Calculations on platinum diffusion along the Σ5 (210)[001] symmetric tilt grain boundary in fcc iridium with DFT (r2SCAN) (remark: this method missed its lab check) yield a segregation energy from the energetically most favorable site in bulk iridium (negative if exothermic) of -0.50 eV.